DFT results

r2SCAN+rVV10 run on Nb_Hf point defect in suspended monolayer 1T-HfS₂ (remark: a lower bound, as the guest's own compounds aren't counted; not checked against measurements) finished: E_f (q = 0, Hf-rich, μ_Nb = μ(bcc Nb)) = 2.43 eV, E_f (q = 0, S-rich, μ_Nb = μ(bcc Nb)) = -2.78 eV
LAK on r2SCAN geometries run on amorphous indium zinc oxide with an atomic In:Zn ratio of 1:1, O atom (bonded to 3 In and 1 Zn; to 2 In and 1 Zn without the defect; 3.20 Å from the defect) at interstitial H (charge +1; as a hydroxyl; nearest metals In at 2.5 Å, In at 2.7 Å, In at 2.7 Å, Zn at 2.8 Å and Zn at 2.9 Å) (remark: such values missed their lab check; a learned potential made the glass; includes a lasting rearrangement of the glass) finished: NQCC C_Q for ¹⁷O = 1.11 MHz
HSE06 ΔSCF on r2SCAN geometries run on amorphous oxide with a metal composition of In:Ga:Zn = 2:1:2, In atom (with a share of the trapped electrons; neighbours O at 2.16, 2.20, 2.25, 2.27 and 2.28 Å; nearest metal Ga at 2.98 Å; 1.94 Å from the defect) at an O vacancy (charge 0; the missing O was bonded to 2 In and 2 Zn; nearest metals Zn at 1.6 Å, Zn at 1.7 Å, In at 1.9 Å, In at 2.6 Å and Ga at 3.4 Å) (remark: not checked against measurements; a learned potential made the glass) finished: XPS chemical shift ΔEb of the In 3d level relative to its mean in the defect-free film = -0.20 eV
DFT (PBEsol) run on GaN (space group P63mc), wurtzite structure, in tension along [0001], other stresses relaxed (remark: not checked against measurements) finished: engineering strain at the peak of the tensile stress–strain curve = 13.9 %
rev-vdW-DF2 run on CH₃C(CH₂)NH₂_ads on rhodium (111) (remark: this method missed its lab check) finished: adsorption energy (negative values indicate binding) = -1.89 eV, E_form (ref. CH₄(g), NH₃(g), H₂(g)) = 1.35 eV
r2SCAN + SOC run on W₂CoB₂ (space group No. 71), structure optimized with r2SCAN, axes chosen so that c > b > a finished: (ρ₀λ)_a, constant mean free path = 10.8 ×10⁻¹⁶ Ω m², ρ₀λ product along b (constant mean free path approximation) = 8.76 ×10⁻¹⁶ Ω m², (ρ₀λ)_c, constant mean free path = 15.2 ×10⁻¹⁶ Ω m², ρλ product (constant mean free path, from the direction-averaged conductivity) = 11.0 ×10⁻¹⁶ Ω m²
ωB97M-V/SMD//B3LYP-D4 run on H₂O₂-induced oxidation in water of the Si–Ge linkage in a SiH₂(OH)–Ge(SiH₃)₃ cluster representing SiGe, microsolvated by 3 additional H2O, etchant at 1 M, multistep oxidative route, not the lowest identified (remark: this method missed its lab check; ωB97M-V's barriers for Ge and SiGe are far above those from measured etch rates) finished: ΔG‡ at 25 °C (maximum rise in G from the reactants or any prior minimum) = 93.6 kJ/mol
rev-vdW-DF2//r2SCAN+rVV10 run on amorphous Ta₂O₅ with 4.7 OH/nm², reaction C5H7O2* + H* → Hacac at a full inhibitor layer of acetylacetone (enol) (bound by Hacac + OH* → C5H7O2* + H2O; 3.1 per nm²), in-plane cell area 1.27 nm² (remark: r2SCAN+rVV10 missed its lab check on layers' densities and losses; a higher saddle may lie on the way; one patch of a glass that a learned potential made; other bonds change too; the slab has a lower form) finished: ΔE‡ = 1.11 eV
HSE06 on r2SCAN geometries run on amorphous indium gallium oxide with an atomic In:Ga ratio of 1:2, Ga atom (bonded to 4 O at 1.81 to 1.88 Å) (the higher in coupling of 2 such), pristine, quenched model 1 (remark: such values missed their lab check; a learned potential made the glass) finished: nuclear quadrupole coupling constant C_Q of ⁷¹Ga = -11.9 MHz
PBEsol on HSE06 geometries run on HfZrO4 (space group Pc), Al on Hf's site, polar orthorhombic phase, Hf and Zr in alternate (001) planes, charge +1, spin 1, about C1 symmetry, nucleus: Zr with 7 O at 2.04 to 2.29 Å, 3.8 Å from the atom with the most spin (remark: a lower, rearranged state exists) finished: ⁹¹Zr nuclear quadrupole coupling constant (NQCC) = -16.0 MHz, net unpaired spin inside the atomic Voronoi polyhedron = -0.006 electrons
rev-vdW-DF2 run on Si-on-Nb antisite defect 1.2 Å under the Si-terminated (101̄2) face of NbSi₂, Si moves off-site on relaxation (remark: this method missed its lab check on pure metals) finished: substitution energy E_sub (Si on the Nb site, elemental solid reference states) = 2.39 eV, segregation energy relative to the equivalent site 4.1 Å below the surface (negative if this site is favored) = -1.58 eV
r2SCAN+rVV10 run on freestanding (101)-oriented HfO₂ thin film 8 cation layers thick, cut from the ferroelectric orthorhombic Pca2_1 phase, c as the polar axis, biaxial strain of +1.5%, OH⁻/H⁺ adsorbed on the positive/negative polar surfaces, 1 each per 37 Å² (remark: not checked against measurements) finished: average bond length of 2-fold coordinated O at the positive polar surface = 1.97 Å, average q_Bader of O bound to 2 cations (P+ face) = -1.23 e, average bond length of 3-fold coordinated O at the positive polar surface = 2.11 Å, average q_Bader of O bound to 3 cations (P+ face) = -1.30 e, average cation–OH bond length for 1-fold coordinated OH on the positive polar surface = 1.93 Å, average QTAIM charge of OH with 1 cation neighbor at the surface with positive polarization charge = -0.63 e
optB88-vdW//r2SCAN+rVV10 run on bare copper(111), RuO4 adsorbed on a full inhibitor layer of pivalic acid (bound by tBuCOOH → C5H9O2* + ½ H2; 3.4 per nm²), in-plane cell area 1.48 nm² (remark: not checked against measurements; the inhibitors move aside, over an unknown barrier) finished: adsorption energy of the intact molecule, negative when bound = -2.50 eV
HSE06 hybrid DFT run on O vacancy occupied by a single H atom in amorphous In-Ga-Zn-O (In:Ga:Zn = 3:1:1), mean over 3 sites with 2 In + 1 Ga + 1 Zn around the site (remark: a learned potential made the glass; not checked against measurements) finished: energy change per H on filling the vacancy from H₂ gas (negative if energy is released), charge state 0 when empty and +1 when filled, EF = EC = -1.06 eV
r2SCAN-D4//ωB97X-D3(BJ) run on the gas-phase dissociative ionization e⁻ + Y(OH) → Y⁺ + OH + 2 e⁻ (remark: not checked against measurements; a ground state's spin is unsure) finished: thermodynamic energy threshold E_thr at 0 K = 11.44 eV
rev-vdW-DF2 run on 6-atom tungsten cluster supported on hydroxylated α-Al₂O₃(0001) bearing 15.3 bridging OH per square nanometre, lowest-lying isomer found, unreacted with the support (remark: the same calculation in r2SCAN+rVV10 missed its lab check; may include a change of the surface itself; rests on an intact structure that is metastable against reacting with the surface) finished: reaction energy for cluster(N) → cluster(N−1) + isolated adatom, all adsorbed = 5.01 eV
DFT (PBEsol) run on rutile-type TiO₂ incorporating 1 Be on the Ti sublattice and 1 Be in the interstices per 8 formula units, most stable configuration found, cell and ions fully relaxed, P1 symmetry, ideal rutile axes (a ≤ b) (remark: not checked against measurements; the rutile cell is partly reconstructed) finished: length of lattice vector a = 4.591 Å, b lattice parameter = 4.678 Å, cell length c = 2.909 Å, V per formula unit = 31.23 Å³, largest deviation of α, β or γ from 90° = 0.3 °
harmonic transition-state theory on r2SCAN+rVV10//rev-vdW-DF2 run on conversion of SiH₄* + Cl* into SiH₃* + HCl* on the Si-terminated IrSi(011) slab (bulk cell with b < a < c) (remark: the same calculation in rev-vdW-DF2 missed its lab check on barriers) finished: 200 °C forward rate constant per site at unit coverages, log10(k/s⁻¹) = -1.3, 300 °C forward rate constant per site at unit coverages, log10(k/s⁻¹) = 1.0, 400 °C forward rate constant per site at unit coverages, log10(k/s⁻¹) = 2.6, log10 of the reverse rate constant in s⁻¹ at 300 °C, per site at unit coverages = -0.3
r2SCAN + dilute-defect thermodynamics with r2SCAN vibrations run on Rh₂Si (space group No. 62), V_Rh, Wyckoff multiplicity 4, site symmetry .m., lowest-energy configuration found (remark: this method missed its lab check on diffusion in compounds) finished: log10 of the equilibrium defect site fraction (per lattice site) at 400 °C, on-stoichiometry = -10.3, log₁₀ of the thermal-equilibrium defect concentration per lattice site at 400 °C for an 0.2 at.% Rh excess = -13.0, log₁₀ of the thermal-equilibrium defect concentration per lattice site at 400 °C for an 0.2 at.% Si excess = -5.1
PBE0-D3(BJ) run on gas-phase reaction Al(N(CH3)2)(CH3)2 → AlH(CH3)2 + CH3NCH2 (remark: the same calculation in ωB97M-V missed its lab check) finished: enthalpy of reaction at 298 K = 196.9 kJ/mol, reaction entropy at 298 K and 1 bar = 174 J/(mol K)
scalar-relativistic r2SCAN run on an isolated pair of neutral P atoms, lowest electronic state found, spin-unrestricted finished: Nα − Nβ at R = 0.9 Å = 0.00, Nα − Nβ at R = 1 Å = 0.00, Nα − Nβ at R = 1.1 Å = 0.00, Nα − Nβ at R = 1.2 Å = 0.00, Nα − Nβ at R = 1.3 Å = 0.00, Nα − Nβ at R = 1.4 Å = 0.00
r2SCAN on r2SCAN+rVV10 geometries run on (0001) surface of β-Si₃N₄ with NH₂ and NH coverages of 6.0 and 6.0 nm⁻², C atom (in C4H10Al; bonded to 3 H and C; one of 2 alike) of the adsorbed product of the step N-H* + AlEt3 → N-AlEt2* + C2H6, at a coverage of 0.67/nm² (remark: the product may have lower forms) finished: initial-state Bader charge of C (no core hole) = 0.01 e, C Bader charge (core-hole state, incl. hole charge) = -1.07 e, ΔN_Bader of the adsorbate (core-hole state minus ground state, overestimates charge transfer) = 0.11, highest minus lowest initial-state C 1s core-level shift (CLS) among like atoms = 0.05 eV
ωB97M-V//ωB97X-D3(BJ) run on gaseous Ge(OMe)3, name: trimethoxogermanium finished: O 2p contribution to the orbital from which the electron is removed in vertical ionisation = 40 %, Ge 4s contribution to the orbital from which the electron is removed in vertical ionisation = 24 %, Ge 4p contribution to the orbital from which the electron is removed in vertical ionisation = 24 %, C 2p contribution to the orbital from which the electron is removed in vertical ionisation = 4 %, root-mean-square radius of the orbital emptied on vertical ionisation = 1.8 Å
CCSD(T)//ωB97X-D3(BJ) run on the gas-phase ion-pair formation e⁻ + BFI → BF⁺ + I⁻ + e⁻ (remark: not checked against measurements) finished: thermodynamic energy threshold E_thr at 0 K = 9.28 eV
r2SCAN meta-GGA run on amorphous indium gallium oxide with an atomic In:Ga ratio of 3:1, O atom (bonded to 4 In at 2.18 to 2.31 Å) (the lower in coupling of 2 such), pristine, quenched model 2 (remark: such values missed their lab check; a learned potential made the glass) finished: NQCC C_Q for ¹⁷O = -2.63 MHz, quadrupolar asymmetry parameter ηQ = 0.59
r2SCAN meta-GGA run on monoclinic (P21/c) Hf0.5Zr0.5O2 with Zn on 3.12% of the cation sites and compensating vacancies on 1.56% of the O sites, clamped to the polar phase's (111) plane at -2% biaxial strain, in its own lowest orientation, one quasi-random Zr16Hf15ZnO63 cell (remark: not checked against measurements; the monoclinic phase is strongly distorted) finished: average clamped static dielectric constant = 22.0, low-frequency clamped dielectric constant normal to the film, long axis at about 55° and twofold axis at about 55° to the normal, normal within its acute angle = 20.7, average high-frequency dielectric constant ε∞ = 4.67, lowest principal clamped static permittivity ε^S = 16.2, intermediate principal clamped static permittivity ε^S = 21.4, highest principal component of the static clamped-strain permittivity = 28.3
HSE06 hybrid DFT run on an O vacancy near the interface of Hf0.5Zr0.5O2/SiO2 on Si(001), 1.8 Å into the amorphous Hf0.5Zr0.5O2 from interface 3, the second interface of SiO2 with Hf0.5Zr0.5O2, at a site bonded to 1 Hf + 1 Si (remark: one site in one model) finished: total spin magnetization in charge state +2 = 0.00 μ_B, shortest Si–Hf separation across the vacancy, charge state +2 = 4.96 Å
r2SCAN meta-GGA run on amorphous indium zinc oxide with an atomic In:Zn ratio of 2:1, In atom (bonded to 6 O at 2.12 to 2.39 Å), pristine, quenched model 2 (remark: such values missed their lab check, which had only other elements; a learned potential made the glass) finished: ¹¹⁵In C_Q = 221 MHz, quadrupolar asymmetry parameter ηQ = 0.67
r2SCAN meta-GGA run on amorphous InGaZnO4 (cooled at 3 K/ps), Zn atom (bonded to 4 O; 2.87 Å from the defect) at an O vacancy holding two H (charge 0; as two H on metals; the missing O was bonded to 2 In and 1 Zn; nearest metals In at 2.0 Å, In at 2.1 Å, Zn at 2.2 Å, Ga at 2.9 Å and Zn at 3.3 Å) (remark: such values missed their lab check; a learned potential made the glass; the sign means little, as η is near 1) finished: ⁶⁷Zn NMR quadrupolar coupling parameter C_Q = 29.1 MHz, quadrupolar asymmetry parameter ηQ = 0.94
PBEsol + Landauer transport run on C_i at the asymmetric 64° GB (8 9̄ 1 12)/(3 2 5̄ 1̄8), hcp Ru, number 89 of 106 candidate sites, most stable first, ranked by a machine-learned force field, solute areal density 0.8 nm⁻² (remark: the same calculation in r2SCAN missed its lab check on pure metals' clean boundaries) finished: additional specific resistance due to the solute = 0.061 fΩ m², specific resistance = 0.753 fΩ m², average electron reflection coefficient, incident from the (8 9̄ 1 12) grain = 55.5 %, average electron reflection coefficient, incident from the (3 2 5̄ 1̄8) grain = 57.3 %, G/A (Landauer) = 0.7490 ×10¹⁵ S/m²
transition-state theory on HSE06-D3(BJ)//r2SCAN+rVV10 run on hydroxylated m-ZrO₂(1̄11) surface (4.5 bridging OH/nm²), reaction [C6H6N]* + MoCl5 → Cl* + [C6H6N]MoCl4 at a full inhibitor layer of aniline (bound by aniline + OH* → C6H6N* + H2O; 2.3 per nm²), less one molecule per cell,, supercell area 1.33 nm², p_gas = 10 Pa (remark: not checked against measurements; in the adsorbed product the ligand only bridges to the surface; no saddle was found; other bonds change too; the products lie above the transition state; with estimated vibrations) finished: log10(net TOF / s⁻¹) at 250 °C, without competing reactions = -6.8, log10(net TOF / s⁻¹) at 400 °C, without competing reactions = -1.1, log10(net TOF / s⁻¹) at 550 °C, without competing reactions = 2.5
r2SCAN-D4//ωB97X-D3(BJ) run on gaseous RuOF3⁻, singlet, anion of: trifluorooxoruthenium (remark: a ground state's spin is unsure) finished: E(triplet) − E(singlet) = -0.15 eV, electronic spin-state splitting (quintet minus singlet) = -0.05 eV